Computed values

amorphous InGaZnO4 of low density (5.24 g/cm³), O atom (bonded to 1 In, 1 Ga and 1 Zn at 1.83 to 2.05 Å), defect-free, quenched sample 3
functional: HSE06 on r²SCAN geometries
remark: such values missed their lab check; a learned potential made the glass
¹⁷O quadrupolar coupling constant C_Q: 5.10 MHz

Ru(0001) (clean surface), C atom (bonded to H and 2 C, and to Ru of the surface) of intact adsorbed acetylacetone (enol), coverage 0.99 per nm²
functional: r²SCAN ΔSCF on r²SCAN+rVV10 geometries
remark: its lab check passed, but had no case like this
binding energy of the C 1s photoemission line (zero at the Fermi level, calibrated using one measured line): 284.42 eV

Al2SiO5 glass, one Ar atom
functional: rev-vdW-DF2 on r²SCAN+rVV10 geometries
remark: not checked against measurements; a learned potential made the glass; in some cells counted from a lower form of the glass
energy of solution at the energetically preferred site (w.r.t. the free gas, negative means bound, median of 5 model cells): 0.40 eV

amorphous In-Ga-Zn oxide (In:Ga:Zn = 1:3:6), Ga atom (neighbours O at 1.80, 1.83, 1.86 and 1.93 Å; nearest metal Zn at 3.02 Å; 3.93 Å from the defect) at an O vacancy (charge +1; the missing O was bonded to 1 Ga and 3 Zn; nearest metals Zn at 1.7 Å, Zn at 1.7 Å, Zn at 2.5 Å, Ga at 2.8 Å and Zn at 3.1 Å)
functional: LAK on r²SCAN geometries
remark: not checked against measurements; a learned potential made the glass; the isotropic part lacks core polarization; this form is never the stable one in HSE06
isotropic hyperfine parameter for ⁶⁹Ga: 43.1 MHz
⁶⁹Ga principal hyperfine coupling (smallest in magnitude): 41.5 MHz
intermediate-magnitude principal value of the ⁶⁹Ga hyperfine tensor: 41.7 MHz
⁶⁹Ga hyperfine coupling Azz (largest-magnitude principal value): 46.1 MHz

the gas-phase reaction Lu(OEt)3 → Lu(OEt)2 + OEt
functional: a collision-limit estimate on PBE0-D3(BJ)
remark: not checked against measurements
log10 k∞ (s⁻¹), upper bound, 200 °C: -28.0
log10 k∞ (s⁻¹), upper bound, 300 °C: -19.9
log10 k∞ (s⁻¹), upper bound, 400 °C: -14.2

SiMe3(NMe2) adsorbed on amorphous SiO2 with 2.1 OSiMe3 and 2.1 OH per nm², coverage 0.69 per nm², intact
functional: HSE06-D3//r²SCAN+rVV10
remark: not checked against measurements; one small patch, and a learned potential made the glass; the surface is metastable, as it has a lower form
adsorption energy (negative if bound): -0.55 eV

MoF6* + Si* → MoF5* + SiF* on Mo(110) (10.7 Si/nm² precoverage), 1.12 nm² cell
functional: harmonic transition-state theory on r²SCAN+rVV10//rev-vdW-DF2
remark: the same calculation in rev-vdW-DF2 missed its lab check on clean surfaces' barriers; the surface itself rearranges; an adsorbed state may be short-lived; only an estimate, as no saddle converged; may be too fast, as any rise to the separated fragments isn't counted; further bonds break past the saddle
log₁₀(k1/s⁻¹), forward step, per site with θ = 1 for each adsorbed reactant, T = 200 °C: 8.0
log₁₀(k1/s⁻¹), forward step, per site with θ = 1 for each adsorbed reactant, T = 300 °C: 8.8
log₁₀(k1/s⁻¹), forward step, per site with θ = 1 for each adsorbed reactant, T = 400 °C: 9.4

O + Pb system (two neutral atoms in free space), lowest electronic state found, head-on collision, by centre-of-mass energy
functional: scalar-relativistic LDA
remark: not checked against measurements
distance of closest approach at 300 eV: 0.721 Å
distance of closest approach at 1000 eV: 0.506 Å
distance of closest approach at 3000 eV: 0.3403 Å